Computed values

Calculations on Pb₁₅Zr₂S₃ (space group No. 187) with r2SCAN yield a crystal density of 9.89 g/cm^3, an energy relative to competing phases of 28 meV/atom, a cohesive energy of the solid of 3.56 eV per atom and a total density of states (TDOS) at EF of 0.47 per eV per atom.
With r2SCAN+rVV10, we obtain for Ac₅SbSe₄ (space group No. 166) a crystal density of 8.02 g/cm^3, an energy relative to competing phases of 7 meV/atom, a cohesive energy of the solid of 5.31 eV per atom and a total density of states (TDOS) at EF of 0.48 per eV per atom.